## Cs3B3Se10 in P-1
r2SCAN+rVV10 results
hole effective mass mh* at 15° from [100]: 1.2 m₀
effective mass of holes in a direction inclined at 21° to [1−10]: 2.3 m₀
mh* (2° from c*): 32 m₀

## Zn2Cr3O8 in P63mc
r2SCAN+U results
ab-plane hole mass: 4.8 m₀
hole effective mass along the c axis: 6.1 m₀

## BaAg2SiSe4 in I222
r2SCAN+rVV10 results
hole effective mass along the a axis: 0.31 m₀
hole effective mass along the b axis: 0.34 m₀
hole effective mass along the c axis: 0.56 m₀

## RbPbAuS2 in Cmme
r2SCAN+rVV10 results
hole effective mass along the b axis: 0.75 m₀
hole effective mass along the a axis: 1.5 m₀
hole effective mass along the c axis: 2.0 m₀

## Ca5N2S2 in C2/m
r²SCAN results
hole effective mass along the b axis: 1.5 m₀
effective mass of holes in a direction inclined at 27° to [101]: 1.9 m₀
effective mass of holes in a direction inclined at 8° to [10−1]: 4.7 m₀

## C6H8MnO4S2 in P21212
r2SCAN+rVV10 results
hole effective mass along the b axis: 8.7 m₀
hole effective mass along the c axis: 15 m₀

## zirconium pyroarsenate (ZrAs2O7) in C2/c
r²SCAN results
hole effective mass along the b axis: 3.3 m₀
effective mass of holes in a direction inclined at 13° to [10−1]: 3.5 m₀
effective mass of holes in a direction inclined at 6° to [101]: 18 m₀

## K3YBi2S6 in C2/m
r2SCAN+rVV10 results
hole effective mass along the b axis: 0.70 m₀
hole effective mass along the a axis: 0.73 m₀

## C14H18Cl2N2S2 in P21/c
r2SCAN+rVV10 results
hole effective mass at 7° from the normal to the bc plane: 4.9 m₀
hole eff. mass (7° from c): 17 m₀
hole effective mass along the b axis: 29 m₀

## TlAg2UCl8 in P-1
r2SCAN+U results
hole mass mh at 22° off the b-axis: 1.5 m₀
hole effective mass mh* at 17° from [100]: 6.5 m₀
mh* (11° from c*): 22 m₀

## V2O4(SO4) in Pnma
r2SCAN+rVV10 results
hole effective mass along the c axis: 3.6 m₀
hole effective mass along the b axis: 5.1 m₀
hole effective mass along the a axis: 9.5 m₀

## beta-palladium(II) chloride
r2SCAN+rVV10 results
ab-plane hole mass: 12 m₀
hole effective mass along the c axis: 7.1 m₀

## Na2AcNpCl8 in P2/m
r2SCAN+rVV10 results
hole effective mass along the c axis: 3.4 m₀

## Tl2FeCl2F2 in C2/m
r2SCAN+U+rVV10 results
hole effective mass along the b axis: 9.2 m₀

## GeP7 in P21/c
r²SCAN results
hole effective mass along the b axis: 0.39 m₀
effective mass of holes in a direction inclined at 2° to [10−1]: 0.51 m₀
effective mass of holes in a direction inclined at 20° to [101]: 2.1 m₀

## V6O7F5 in P1
r2SCAN+U results
effective mass of holes in a direction inclined at 24° to [01−1]: 3.5 m₀
effective mass of holes in a direction inclined at 15° to [110]: 5.9 m₀
effective mass of holes in a direction inclined at 14° to [1−1−1]: 8.7 m₀